Simulation summary

Formula & Symmetry & System & Theory & Remark & Result \\
\hline
Lu2O2Te & P-3m1, #164 & -0.5% (10-10) biaxial strain & DFT (r2SCAN) & - & energy difference ΔE with respect to the unstrained lattice 0.611 meV per atom; mean in-plane normal stress in the tension-positive convention -1.108 GPa \\
WZrTe4 & R3m & - & r2SCAN+rVV10 & - & theoretical electronic band gap 0.00 eV \\
PtPbS2Se & C2/m, #12 & in the unit cell of PtGeS2Se & hybrid DFT (HSE06) & doubtful: a control may not isolate what it is meant to, or may not be quite as described & theoretical E_g (direct) 0.386 eV \\
rhombohedral antimony & R-3m, #166 & +0.5% (11-20) biaxial strain & PBEsol+SOC & - & energy difference ΔE with respect to the unstrained lattice 0.368 meV per atom; mean in-plane normal stress in the tension-positive convention 0.409 GPa \\
Mg4Pt3AuSb4 & P-43m & - & DFT (r2SCAN) & - & mean atomic volume 21.1 A^3/atom \\
TaPd2 & Immm & +2.4% biaxial strain in the (001) plane & optPBE-vdW & - & lowest Γ-point phonon frequency excluding acoustic modes (imaginary reported as negative) 100.1 cm-1 \\
SrCu2GaSn & Imm2 & - & DFT-PBEsol & - & volumetric mass density 6.745 g/cm3; mean nearest-neighbour (NN) spacing 2.648 Å; lattice parameter a 4.246 Å; unit cell dimension b 4.247 Å; cell parameter along the c axis 11.01 Å; d_avg (Cu site to first-shell neighbours) 2.717 Å \\
HfZrCN & I41md & - & DFT (r2SCAN) & - & basal-plane resistivity due to electron-phonon scattering at 300 K 11.22 μΩ cm; c-axis electron-phonon resistivity at 300 K 18.21 μΩ cm; electron-phonon mass enhancement parameter λ 0.421; electron mean free path at 300 K 9.877 nm \\
strontium iron niobate (Sr2FeNbO6) & Fm-3m, #225 & - & hybrid DFT (HSE06) & not the ground state & volumetric mass density 5.583 g/cm3 \\
IrNiGe4 & P4/mmm, #123 & - & DFT-PBEsol & - & mean atomic volume 16.1 A^3/atom \\
Mg4HgTe5 & R3m, #160 & - & DFT (r2SCAN) & - & lowest Γ-point phonon frequency excluding acoustic modes (imaginary reported as negative) 19.65 cm-1 \\
Cd5PbSe6 & C2/m, #12 & - & PET-OMAD-S (machine-learned potential) & - & mean atomic volume 23.3 A^3/atom \\